When the rupture of the Si–N linkage upon OH⁻ attack on Si(NHSiH3)2(OH)–NHSiH3 (a molecular model of silicon nitride) in aqueous media (3 added explicit waters, c(etchant) = 1 mol/L, along the associative path) is calculated with DLPNO-CCSD(T)/CBS//B3LYP-D4 plus ωB97M-V/SMD solvation (remark: this method missed its lab check; ωB97M-V's Si-N barriers are far below those from measured etch rates), the log10 of the Eyring rate per bond in s⁻¹ (25 °C, 1 mol/L of etchant) is 1.9.
We ran r2SCAN-D4/SMD//B3LYP-D4 on the aqueous cleavage of the Si-Si bond of Si(OH)3-Si(SiH3)(GeH3)2 (a cluster model of SiGe) by F⁻ (3 further explicit waters, etchant at 1 mol/L, associative path) (remark: this method missed its lab check; the change with temperature is unreliable) and found that its log10 of the Eyring rate per bond in s⁻¹ (80 °C, 1 mol/L of etchant) is 5.6.